Calculated properties

Calculations on SrAc2O4 in I-42d with DFT-r2SCAN yield an average volume per atom of 16.7 A^3/atom.

With DFT-r2SCAN, we obtain for LaTiO3F in Pnma (remark: with a line 83% as strong at 196 cm⁻¹) a Raman shift of the strongest line from 120 to 400 cm⁻¹ of 301 cm⁻¹.

With DFT-PBEsol, we obtain for K2AcClF4 in P4/mmm a PBEsol temperature derivative of pressure at constant volume and 300 K of 3.16 MPa/K and an adiabatic temperature rise per unit pressure at 300 K (PBEsol) of 17.2 K/GPa.

Calculations on Mg2CoH6 in Fm-3m with DFT-PBEsol yield an average volume per atom of 7.0 A^3/atom.

With DFT-r2SCAN, we obtain for LiYS2 in R-3m a r2SCAN high-frequency relative permittivity of 5.30.

Calculations on Sc2ZrTe3 in P6_3/mmc with DFT-r2SCAN yield a density ρ of 6.15 g/cc, an E_coh of 4.51 eV per atom and a total density of states (TDOS) at EF of 0.77 per eV per atom.

With DFT-HSE06, we obtain for KAlWO5 in Cc a calculated minimum vertical gap between the valence and conduction bands of 4.46 eV.

Calculations on Sc2Mo3Sn4 in Immm with DFT-r2SCAN yield a formation energy per atom of -0.15 eV per atom.

Calculations on Li2Mg2PN in R-3m with r2SCAN+rVV10 yield a calculated minimum vertical gap between the valence and conduction bands of 2.39 eV.

With DFT-r2SCAN, we obtain for YInS2 in R-3m a mean refractive index change per unit pressure of 34.44 10⁻³ per GPa, a max. stress optical coefficient (SOC) of 38.98 per TPa, a maximum acousto-optical figure of merit n⁶p²/(ρv³) for longitudinal sound waves of 62.66 10⁻¹⁵ s³/kg and a max. Brillouin FOM (n⁷p²/ρv) of 3925.7 10⁻⁹ m² s/kg.

Calculations on Hf3Hg2B4 in P-3m1 with r2SCAN+rVV10 yield a density ρ of 13.37 g/cc, an E_hull (compound itself excluded from the hull) of -2 meV atom⁻¹, an E_coh of 5.96 eV per atom and a total density of states (TDOS) at EF of 0.17 per eV per atom.

Calculations on BiThTe in I4/mmm with DFT-PBEsol yield a ρ(300 K) for 8 nm × 8 nm wire of 31.3 μΩ-cm.

With PBEsol, at 300 K with vibrations, we obtain for ScCu2Si2 in I4/mmm a finite-temperature volume V at 300 K (DFT-PBEsol, vibrations included) of 14.43 A^3/atom.

Calculations on Hg2AuSbF6 in R-3 (wavelength: 633, thickness: 10) with r2SCAN, for the best-conducting or the mean polarisation yield a lowest plasmon energy for the most conductive or the average polarisation of 3.27 eV.

With an independent-particle absorption spectrum (r2SCAN, shifted to HSE06's gap), we obtain for Sc2Hf2O7 in Amm2 (remark: by direct transitions alone, 0.33 eV above the indirect gap) an E(α = 1 μm⁻¹) of 5.34 eV.

Calculations on Ba2Bi2O5 in Pbam with DFT-r2SCAN yield an average volume per atom of 18.1 A^3/atom.